K3NaV2Cl9 in C2/m by r2SCAN+U+rVV10 → effective electron mass at 19° to the [101] direction 4.7 mₑ, b-axis electron effective mass 33 mₑ
CaMn2AsN in Cmcm by r2SCAN → electron density-of-states effective mass 1.7 mₑ, effective density of states in the conduction band at 300 K 5.7e+19 cm⁻³, energy distance to the next-lowest conduction band with the same spin orientation 0.06 eV, hole mass 1.4 mₑ, density-of-states mass md* for holes 4.1 mₑ, NV (300 K) 2e+20 cm⁻³
V5Rh6Ga in Immm by r2SCAN → mean net atomic charge of V from Bader analysis 1.08 e, mean net atomic charge of Rh from Bader analysis -0.98 e, mean net atomic charge of Ga from Bader analysis 0.46 e
ScSe in P63/mmc by r2SCAN → ρλ along the worst axis 58.5 ×10⁻¹⁶ Ω m²
W5Pt3 in Cmmm by r2SCAN → bulk modulus K 319 GPa
CaInNpCl6 in P-31c by HSE06 → calculated minimum direct energy gap 3.85 eV
Hf2CoIn in C2/m by r2SCAN → formation energy -0.29 eV atom⁻¹
Hf2Pt3 in I4/mmm by r2SCAN → Re εr at 633 nm wavelength 5.9, dielectric loss factor ε″ at 633 nm wavelength 6.5